[RPBE] Ni (Fm-3m), interstitial hydrogen diffusion, FM spin configuration (remark: this method missed its lab check on activation energies): E_m (3D diffusion, without ZPE) = 0.38 eV, activation barrier for 3D migration including zero-point vibrational energy = 0.43 eV
[DFT-r2SCAN] Zr (P63/mmc), interstitial oxygen diffusion (remark: this method missed its lab check on diffusivities): E_m (3D diffusion, without ZPE) = 2.03 eV, activation barrier for 3D migration including zero-point vibrational energy = 2.02 eV
[PBEsol on rescaled r2SCAN geometries] Ir (Fm-3m), interstitial sulfur diffusion (remark: not checked against measurements; the small cell strains the interstitial, raising its energy; the small cell strains the saddle, raising its energy): E_m (3D diffusion, without ZPE) = 1.99 eV, E_m for 3D diffusion (incl. r2SCAN ZPE) = 1.97 eV
[RPBE on rescaled r2SCAN geometries] TiN (Fm-3m), Ar migration by the interstitial mechanism, at rest Ar takes a site of N and pushes that atom out (remark: not checked against measurements; the small cell strains the interstitial, raising its energy; the small cell strains the saddle, raising its energy): E_m (3D diffusion, without ZPE) = 1.61 eV, E_m for 3D diffusion (incl. r2SCAN ZPE) = 1.61 eV
[PBEsol on rescaled r2SCAN geometries] TiAl (P4/mmm), F migration by the interstitial mechanism (remark: not checked against measurements; run without spin, though r2SCAN would give the crystal moments): E_m (3D diffusion, without ZPE) = 0.65 eV, E_m for 3D diffusion (incl. r2SCAN ZPE) = 0.64 eV
[DFT-r2SCAN] CoSi (P213), interstitial fluorine diffusion (remark: not checked against measurements): E_m (3D diffusion, without ZPE) = 0.65 eV, activation barrier for 3D migration including zero-point vibrational energy = 0.62 eV
[RPBE on rescaled r2SCAN geometries] Mo (Im-3m), interstitial argon diffusion (remark: not checked against measurements): E_m (3D diffusion, without ZPE) = 0.18 eV, E_m for 3D diffusion (incl. r2SCAN ZPE) = 0.16 eV
[RPBE on rescaled r2SCAN geometries] CuAl2 (I4/mcm), interstitial argon diffusion (remark: not checked against measurements; the small cell strains the interstitial, raising its energy; the small cell strains the saddle, raising its energy): E_m (3D diffusion, without ZPE) = 1.56 eV, E_m for 3D diffusion (incl. r2SCAN ZPE) = 1.55 eV
[PBEsol on rescaled r2SCAN geometries] Ru (P63/mmc), P migration by the interstitial mechanism (remark: not checked against measurements; the small cell strains the interstitial, raising its energy; the small cell strains the saddle, raising its energy): E_m (3D diffusion, without ZPE) = 1.10 eV, E_m for 3D diffusion (incl. r2SCAN ZPE) = 1.08 eV
[r2SCAN+rVV10 on rescaled r2SCAN geometries] TiAl3 (I4/mmm), interstitial boron diffusion (remark: not checked against measurements): E_m (3D diffusion, without ZPE) = 2.04 eV, E_m for 3D diffusion (incl. r2SCAN ZPE) = 2.02 eV
[RPBE on rescaled r2SCAN geometries] NiAl (Pm-3m), interstitial bromine diffusion (remark: not checked against measurements; the small cell strains the interstitial, raising its energy; the small cell strains the saddle, raising its energy): E_m (3D diffusion, without ZPE) = 0.34 eV, E_m for 3D diffusion (incl. r2SCAN ZPE) = 0.33 eV
[PBEsol on rescaled r2SCAN geometries] Al3Sc (Pm-3m), interstitial carbon diffusion (remark: not checked against measurements): E_m (3D diffusion, without ZPE) = 1.90 eV, E_m for 3D diffusion (incl. r2SCAN ZPE) = 1.87 eV